With transition-state theory on HSE06-D3(BJ)//r2SCAN+rVV10, we obtain for the etch step (*O)SiF3 + HCl(g) + NH3(g) → *OH + NH3(g) + SiClF3(g) (HCl breaking the last Si-O back bond, with NH3 as the proton's relay; once the site has reacted with 2 HF) on α-cristobalite SiO2(101) with 4.9 single silanols per nm² (1.63 nm² cell) (remark: r2SCAN+rVV10 missed its lab check on barriers; a higher saddle may lie on the way; a proton is already shared or passed in the adsorbed state; the products lie above the transition state; the saddle covers only a later part of the step) a log10 of the rate constant in s⁻¹ for passage from the adsorbed state through the TS at 25 °C of -13.5, a log10 of the rate constant in s⁻¹ for passage from the adsorbed state through the TS at 250 °C of -2.4 and a log10 of the rate constant in s⁻¹ for passage from the adsorbed state through the TS at 600 °C of 3.5.